[ωB97M-V without VV10//ωB97X-D3(BJ)] gaseous HfCpH2, name: (cyclopentadienyl)dihydridohafnium: μ = 2.40 D
[PBEsol + defect scattering theory] tantalum disilicide (TaSi2) (P6_222), substitutional Ti on the Ta site (remark: not checked against measurements): isotropic average of the dilute-limit defect resistivity per at.% = 6.17 μΩ cm per at.%